Calculated properties

Calculations on interstitial O near the interface of amorphous Hf0.5Zr0.5O2 on amorphous SiO2 (4.0 Å into the amorphous Hf0.5Zr0.5O2 from interface 1, bonded to 3 Hf + 1 O at charge +2, bonded to 1 Hf + 1 Si at charge -2) with HISS (remark: one site in one model; a metastable level in HSE06; the glass itself may hold the carrier; includes a wider rearrangement of the stack; the defect moves or rebonds away from this site; not converged with the cell's size; the same calculation in HSE06 missed its lab check) yield a transition level above valence band of amorphous Hf0.5Zr0.5O2 (+1/0) of 0.47 eV.